First-principles data

antifluorite Rb2Te (Fm-3m); r2SCAN; volume: 52.1 Å³ per atom
PuPtAs (P63/mmc); r2SCAN; density: 13.47 g/cm³; energy above competing phases: -115 meV/atom; cohesive energy: 5.14 eV/atom; states at Fermi level: 0.04 per eV per atom
NaAgF6 (R-3, rhombohedral); r2SCAN; net magnetic moment: 0.00 μB per atom
SnTe2S6 (P-31m, trigonal); PBE; formation energy: -0.07 eV per atom
LaMg2PtIn2 (Cmcm, orthorhombic); r2SCAN; volume: 24.1 Å³ per atom
Mg(BF4)Br (C2/c, monoclinic); r2SCAN; density: 2.96 g/cm³; cohesive energy: 4.75 eV/atom
Ca2SbF4 (P-3m1, trigonal), compare: mixture; LDA; theoretical band gap in LDA: 0.00 eV
BaReO3 (Pm-3m); r2SCAN; volume: 13.2 Å³ per atom
BaAl2O4 (P-62c); r2SCAN; net magnetic moment: 0.00 μB per atom
Rb2TiI6 (P-3m1, trigonal); r²SCAN+rVV10; formation energy: -1.24 eV per atom
rock-salt PbTe (Fm-3m); r²SCAN+rVV10; theoretical least direct gap: 1.01 eV [experimental value: smallest direct gap = 0.32 eV (rocksalt, 300 K)]
BeB2O4 (P2/c); r²SCAN+rVV10; theoretical band gap: 6.85 eV
ZnTe (zinc telluride) (P6422, hexagonal); HSEsol; theoretical least direct gap: 1.34 eV; density: 6.36 g/cm³; energy above competing phases: 148 meV/atom [experimental value: ZnTe (F-43m): density = 5.636 g/cm³ (300 K); ZnTe (zinc blende, F-43m): band gap = 2.25 eV]
4H-barium manganite; r²SCAN+U+rVV10; formation energy: -2.56 eV per atom
LuPaPt2 (Amm2); r2SCAN; formation energy: -1.23 eV per atom
MgCo3O4 (R-3m, rhombohedral); r2SCAN; volume: 9.2 Å³ per atom
Bi2O3 (bismuth oxide) (Pnma, orthorhombic); PBE; density: 9.22 g/cm³; energy above competing phases: 48 meV/atom; cohesive energy: 4.03 eV/atom [experimental value: Bi2O3 (P21/c): cohesive energy = 3.61 eV per atom (heats of formation); Bi2O3 (monoclinic, P21/c): density = 9200 kg/m³]
CuFeO(PO4) (C2/c); r2SCAN; largest atomic moment: 3.90 μB; magnetisation: 0.00 T; lead of parallel spins over the best other order: -84 meV per magnetic atom
ThMnCo4 (Cmmm, orthorhombic), double counting: fixed, kelvin: 600; PBEsol+DMFT at 600 K with a fixed double counting; magnetic ions' share of the states at the poorer edge of the gap by DMFT, taken as 0 if there is no gap or a wide band sets it: 0.0 %
CoMnO3(OH) (P21/m, monoclinic); r2SCAN; largest atomic moment: 2.39 μB; magnetisation: 0.00 T; lead of parallel spins over the best other order: -10 meV per magnetic atom
černýite (copper cadmium tin sulfide); PBE; net magnetic moment: 0.00 μB per atom
Mn7V2O10 (P-1); PBE+U; density: 4.89 g/cm³
CuAu-type NiPt; r2SCAN; volume: 13.1 Å³ per atom
CsYMnS3 (Cmcm); r²SCAN linear response, Monte Carlo; Néel temperature by linear response: 105 K
Tl3TaSe4 (I-43m), element: Tl; a learned potential, harmonic, on a structure that the potential relaxed and DFT didn't; lowest optical phonon at Γ (negative if imaginary) by a learned potential: 28 cm⁻¹; highest phonon at Γ without the LO shift by a learned potential: 276 cm⁻¹; lowest phonon among the waves that double the cell (negative if imaginary) by a learned potential: 11 cm⁻¹; most imaginary phonon (negative, or 0 if there is none) by a learned potential: 0 cm⁻¹; top of the phonon spectrum by a learned potential: 286 cm⁻¹; mean phonon frequency by a learned potential: 96 cm⁻¹
Sr2MnPtO6 (Fm-3m); PBE; net magnetic moment: 0.38 μB per atom
NiPt3O6 (Cmmm, orthorhombic); r2SCAN; largest atomic moment: 1.66 μB; magnetisation: 0.00 T; lead of parallel spins over the best other order: -8 meV per magnetic atom
NiMnI2 (P-4m2, tetragonal); r²SCAN+rVV10; density: 5.95 g/cm³; energy above competing phases: 434 meV/atom; cohesive energy: 2.99 eV/atom
CsTlO2 (P63/mmc, hexagonal); r²SCAN+rVV10; formation energy: -1.15 eV per atom
Na2ZnSe2 (Ibam, orthorhombic); HSE06; net magnetic moment: 0.00 μB per atom
BeSO4 (beryllium sulfate) (P-43n, cubic); G0W0@r²SCAN; theoretical excess of the least direct gap over the band gap by G0W0, before the exciton: 0.00 eV
CaMgVN3 (Cc, monoclinic); r2SCAN; formation energy: -1.27 eV per atom